normal As-As bond close to the interface between Al$_{2}$O$_{3}$ and the As-terminated GaAs(001) surface, 1.5 Å into the GaAs from interface 2, the lower As-terminated (001) face of GaAs against Al2O3, total charge 0, reaction: among the atoms of As-As + H2, a step that breaks As-As, As-H, As-H, O-Al and Al-H and forms As-H, As-H and As-H; HISS (remark: one path at one site in one model; an end point may not be fully relaxed; not checked against measurements); reaction energy (final less initial state): -0.31 eV
regular Si-Si bond site near the interface in model 3 of the SiO$_{2}$/Si(001) stack, 1.6 Å into the Si from interface 1, total charge 0, reaction: Si-Si + HCl → Si-Cl + H-Si; r²SCAN+rVV10 (remark: one path at one site in one model; not checked against measurements); reaction energy (final less initial state): 0.48 eV
vacant O site near the junction of GeO$_{2}$ with the (001) surface of Ge, 5.1 Å into the amorphous GeO2 from interface 2, total charge 0, reaction: Ge-Ge + H2O → Ge-OH + H-Ge; r²SCAN (remark: one path at one site in one model; may include a change elsewhere in the stack; not checked against measurements); reaction energy (final less initial state): -0.62 eV